Task: estimate the rev-vdW-DF2 result for TiSn₂Te₆ (C2/m).
Answer: calculated density 6.402 g cm⁻³, average nearest-neighbour interatomic distance 2.870 Å, lattice parameter a 14.56 Å, b-axis lattice constant 3.995 Å, unit-cell parameter c 9.439 Å and angle between the a and c axes of the conventional cell 96.81 deg

Q: What does PET-MAD-S 1.6 (machine-learned potential) give for AgPtF₆ (R3̄)?
A: The VRH shear modulus G is 4.31 GPa, the E_Hill is 12.39 GPa, the single-crystal elastic constant C11 is 46.42 GPa, the single-crystal elastic constant C12 is 23.36 GPa, the single-crystal elastic constant C13 is 27.65 GPa and the single-crystal elastic constant C33 is 51.77 GPa.

Q: What does DFT (r2SCAN) give for Pb₂RuCaO₆ (R3̄) (+1.5% uniaxial strain along [1-100])?
A: The unit-cell parameter c is 13.50 Å, the calculated density is 7.814 g cm⁻³, the average nearest-neighbour interatomic distance is 2.072 Å, the d_min(O–first shell) is 1.924 Å, the longest O bond length in the first coordination shell is 1.936 Å and the mean strain normal to the load axis is -0.496 %.

Q: What does DFT (r2SCAN) give for Cu₃Ni₄ (I4/mmm)?
A: The magnetic moment per atom is 0.34 μB/atom.

Task: estimate the rev-vdW-DF2 result for Hf2Ta2S5Se3 (P3m1) (at 6 GPa).
Answer: calculated E_gap 0.00 eV

Task: estimate the DFT (PBEsol) result for ordered AuBSTe₀.₅Se₀.₅ (C2).
Answer: elastic Debye temperature θ_D 274.5 K

Q: What does PET-MAD-S 1.6 (machine-learned potential) give for SnGeSi8 (Imm2)?
A: The elastic Debye temperature θ_D is 460.8 K.

Q: What does rVV10 give for GeSeTe (Immm) (at 1.5 GPa)?
A: The atomic volume is 29.7 Å³ per atom.

Q: What does hybrid DFT (HSE06) give for NbTlBa₂O₆ (R3̄)?
A: The lattice parameter a is 5.945 Å, the unit-cell parameter c is 14.49 Å, the calculated density is 7.502 g cm⁻³, the average nearest-neighbour interatomic distance is 2.164 Å, the d_min(Nb–first shell) is 1.979 Å and the longest Nb bond length in the first coordination shell is 1.979 Å.

Task: estimate the hybrid DFT (HSE06) result for Pb₇Se₅Te₂ (R3m).
Answer: calculated E_gap 1.13 eV

Task: estimate the optB86b-vdW result for Sb₂InSn (Cmmm).
Answer: density of states within about 0.4 eV of the Fermi energy 0.531 states/eV per atom

Task: estimate the r2SCAN+D3(BJ) result for C₂H₆Hg (P2₁/c) (at 2 GPa) (remark: doubtful).
Answer: directionally averaged hole effective mass (harmonic mean) 1.781 m0

Q: What does hybrid DFT (HSE06) give for Cu₂Ag (Cmcm) (+1.5% shear strain between [100] and [010])?
A: The density of states within about 0.2 eV of the Fermi energy is 0.245 states/eV per atom, the E_strain is 0.379 meV atom⁻¹ and the shear stress is 0.576 GPa.

Q: What does DFT (r2SCAN) give for ordered Ru₃Al₂Si₀.₅Ge₀.₅ (C2/m)?
A: The atomic volume is 13.1 Å³ per atom.

Q: What does DFT (PBEsol) give for BaCo2O3 (Cmmm)?
A: The atomic volume is 14.3 Å³ per atom.

Q: What does DFT (r2SCAN) give for ordered Hf₀.₅Ti₂.₅Sn₂ (P4/m)?
A: The lattice parameter a is 7.397 Å, the unit-cell parameter c is 3.613 Å, the calculated density is 7.498 g cm⁻³, the average nearest-neighbour interatomic distance is 2.773 Å, the d_min(Sn–first shell) is 2.750 Å and the longest Sn bond length in the first coordination shell is 2.916 Å.